Calculated properties

When trigonal BaMg2Bi2 (0001) grown on half-Heusler NbFeSb (110) is calculated with r2SCAN+rVV10, the W_sep is 1.51 J/m2, the minimum distance across the interface d_min is 2.53 angstrom and the interface dipole barrier is -0.729 eV.

We ran r2SCAN+rVV10 on hexagonal CdSe (10-10) grown on cubic CaO (100) and found that its W_sep is 0.532 J/m2, its minimum distance across the interface d_min is 2.28 angstrom and its interface dipole barrier is 1.78 eV.

We ran DFT (r2SCAN) on Ni3MnTe4 (P-3m1) and found that its magnetic moment per atom is 0.4 μB/atom.

When Pmn21 Cu2HgSiSe4(110) on P63mc ZnO(10-10) is calculated with r2SCAN+rVV10 with HSE06 band edges, the barrier height for holes going from Cu2HgSiSe4 to ZnO is 1.88 eV and the barrier height for electrons going from ZnO to Cu2HgSiSe4 is 0.397 eV.

We ran r2SCAN+rVV10 with HSE06 band edges on a tetragonal Hf2Si (101) contact to B3 AlSb (110) (remark: this method failed a lab check: a barrier's change between two metals on one substrate) and found that its n-SBH is 0.884 eV and its p-SBH is 0.671 eV.

When trigonal Mg3Nb6O11 (11-20) grown on tetragonal CuGaS2 (110) is calculated with r2SCAN+rVV10, the W_sep is 1.12 J/m2, the minimum distance across the interface d_min is 1.88 angstrom and the interface dipole barrier is -1.80 eV.

When the 3R-CuCrO2 (1-102)/cubic CaS (100) interface is calculated with r2SCAN+rVV10 with HSE06 band edges, the barrier height for holes going from CuCrO2 to CaS is 0.0731 eV and the barrier height for electrons going from CaS to CuCrO2 is -0.0622 eV.

We ran r2SCAN+rVV10 on orthorhombic Pt3Ge2 (100) grown on orthorhombic NiSi (001) and found that its W_sep is 3.20 J/m2, its minimum distance across the interface d_min is 2.36 angstrom and its ΔΦ (Pt3Ge2 relative to NiSi) is 0.490 eV.

When a (110)-oriented surface of VPd2 intermetallic (Immm) is calculated with DFT (r2SCAN), the surface energy is 1.8 J/m2.

We ran r2SCAN+rVV10 with HSE06 band edges on 1L GaS/Ru (11-20) (remark: this method failed a lab check: a barrier's change between two contacts, against spectra) and found that its n-SBH is 0.896 eV and its p-SBH is 2.38 eV.

When the rhombohedral perovskite-structured LaAlO3 (10−14)–CuZn (110) interface is calculated with r2SCAN+rVV10 with HSE06 band edges, the n-SBH is 1.62 eV.

We ran HSE06 with r2SCAN's spin-orbit shift on the 2D heterostructure Mo0.75W0.25Te2/PtSe2 and found that its computed band gap E_g of PtSe2 is 1.74 eV and its computed band gap E_g of Mo0.75W0.25Te2 is 1.33 eV.